Computed values

We ran SevenNet-0 (machine-learned potential) on the (11-20) surface of SrAgBi in R-3m (10.0 Å film) and found that its surface formation energy is 0.44 J m-2.
When the (010) surface of SiW2 in Fddd, #70 (8.4 Å thin film) is calculated with r2SCAN, the surface formation energy is 2.79 J m-2.
When the (001) surface of InSn2 in I4/mmm, #139 (14.7 Å thin film) is calculated with LDA+SOC (remark: doubtful: it includes the strain energy of another functional's geometry), the surface formation energy is 0.52 J m-2.
When the (10-10) surface of Al2Pt3Sc in P6_3/mmc, #194 (11.1 Å thin film) is calculated with PBEsol, the surface formation energy is 2.11 J m-2.